{"compound": "tetragonal TaNb₂Ir", "space_group": "No. 131", "method": "r2SCAN meta-GGA", "ħω_p (intraband, unscreened) [eV]": 4.06, "first (lowest) plasmon energy [eV]": 16.23, "Q_LSP (−ε′/ε″) at 633 nm": 0.05, "solar energy absorption of an opaque layer [%]": 35, "daylight transmission at 10 nm thickness [%]": 11, "spectral width of the hyperbolic regime [eV]": 0.00}
{"compound": "La8RhGa2", "space_group": "C2/m", "method": "r2SCAN meta-GGA", "ħω_p (intraband, unscreened) [eV]": 2.22, "smallest eigenvalue of the unscreened plasma frequency tensor [eV]": 2.13, "first (lowest) plasmon energy [eV]": 10.78, "Q_LSP (−ε′/ε″) at 633 nm": 0.25, "solar energy absorption of an opaque layer [%]": 36, "daylight transmission at 10 nm thickness [%]": 19}
{"compound": "monoclinic La₄BiPS₂", "space_group": "No. 10", "method": "r2SCAN+rVV10", "ħω_p (intraband, unscreened) [eV]": 3.23, "smallest eigenvalue of the unscreened plasma frequency tensor [eV]": 2.98, "first (lowest) plasmon energy [eV]": 1.37, "above-plasmon transparency window width [eV]": 0.00, "solar energy absorption of an opaque layer [%]": 64, "daylight transmission at 10 nm thickness [%]": 55}
{"compound": "monoclinic PdPt₂B₂", "space_group": "No. 9", "method": "r2SCAN meta-GGA", "ħω_p (intraband, unscreened) [eV]": 4.59, "first (lowest) plasmon energy [eV]": 20.58, "solar energy absorption of an opaque layer [%]": 48, "daylight transmission at 10 nm thickness [%]": 21, "spectral width of the hyperbolic regime [eV]": 0.00, "average interband contribution to Im(ε) in the 800–2500 nm range": 20}